[SOGGA] elpasolite Cs2NaErCl6, lanthanum-for-erbium substitution (La_Er), substitution level 1/4: spin polarisation near the Fermi level = -99.12 %, net spin moment of the cell = 9 μB, largest spin moment on one atom = 2.822 μB
[DFT-PBEsol] VPd3Au12 (P4/mmm), neutral V interstitial, 32-atom cell: spin polarisation near the Fermi level = 14.19 %, net spin moment of the cell = 2.991 μB, largest spin moment on one atom = 2.425 μB
[DFT-PBEsol] Co3Si (P63/mmc), Li substituting for Si, 25% Li: spin polarisation near the Fermi level = -51.66 %, largest spin moment on one atom = 1.384 μB
[DFT-PBEsol] CoAuAgSn2 (P3m1), (11-20) surface, 4.3 Å film (remark: doubtful): spin polarisation near the Fermi level = -4.44 %
[DFT-PBEsol] tetragonal cerium scandium silicide CeScSi(001) (I4/mmm, no. 139), film thickness 7.8 Å: spin polarisation near the Fermi level = 73.26 %
[r²SCAN+rVV10] tetragonal Cr-Mn-Fe compound CrMn5Fe2 (I4/mmm, no. 139) (remark: doubtful): spin polarisation near the Fermi level = -33.87 %, largest spin moment on one atom = 3.524 μB
[r²SCAN+rVV10] tetragonal Mg-Mn-Au compound Mg2MnAu9 (P4/mmm, no. 123), neutral magnesium antisite on the gold site (Mg_Au) (site 1 of 4), calculated in a cell of 24 atoms: spin polarisation near the Fermi level = -18.76 %, net spin moment of the cell = 9.066 μB, largest spin moment on one atom = 4.407 μB
[DFT-PBEsol] orthorhombic iron nickel germanide Fe5Ni6Ge(001) (Immm, no. 71), film thickness 5.2 Å (remark: doubtful): spin polarisation near the Fermi level = -59.26 %
[DFT-HSE06] orthorhombic Pd-Au compound Pd13Au3 (Amm2, no. 38), nickel-for-palladium substitution (Ni_Pd) (site 1 of 7), substitution level 1/26 (remark: doubtful): spin polarisation near the Fermi level = -65.52 %, net spin moment of the cell = 10.52 μB
[DFT-HSE06] EuAgP (P63/mmc), neutral Eu vacancy, 24-atom cell: spin polarisation near the Fermi level = 76.12 %, net spin moment of the cell = 47.96 μB, largest spin moment on one atom = 6.895 μB
[DFT-r2SCAN] cubic strontium iron nickel oxide Sr2FeNiO6 (Fm-3m, no. 225), neutral nickel antisite on the iron site (Ni_Fe), calculated in a cell of 40 atoms (remark: doubtful): spin polarisation near the Fermi level = 1.06 %, net spin moment of the cell = 12.53 μB
[DFT-PBEsol] TbScGe, (001) film, about 8 Å thick: spin polarisation near the Fermi level = -66.64 %, largest spin moment on one atom = 5.749 μB
[r²SCAN+rVV10] full-Heusler MnCo2Si, gold-for-manganese substitution (Au_Mn), substitution level 1/8 (remark: doubtful: the average over energy may be far from the value at the Fermi level itself, and can even change the other way): spin polarisation near the Fermi level = 57.81 %
[DFT-r2SCAN] tetragonal Ca-Co-In compound CaCo4In6(001) (I-42m, no. 121), film thickness 9.5 Å (remark: doubtful): spin polarisation near the Fermi level = 1.07 %
[DFT-r2SCAN] PtNiCu2 (I-4m2), Co substituting for Cu (site 1 of 2), 6.25% Co: spin polarisation near the Fermi level = -52.15 %, largest spin moment on one atom = 2.041 μB
[HSEsol] TaVPd6 (P4/mmm), Mo substituting for V, 1 in 4 (remark: doubtful: the average over energy may be far from the value at the Fermi level itself, and can even change the other way): spin polarisation near the Fermi level = 69.35 %